Calculated properties

Formula & Space group & Theory & Result \\
\hline
monoclinic Nb$_{6}$O & No. 12 & DFT-r2SCAN & states at the Fermi level 0.62 per eV per atom \\
Ba2RhPd3Sn4 & P-4m2 & DFT-r2SCAN & electrons per atom (filled shells, Ba 5p) 6.0; band centre from the Fermi level (filled shells, Ba 5p) -13.47 eV; electrons per atom (filled shells, Rh 4d) 8.6; band centre from the Fermi level (filled shells, Rh 4d) -2.13 eV; electrons per atom (filled shells, Pd 4d) 9.4; band centre from the Fermi level (filled shells, Pd 4d) -3.16 eV \\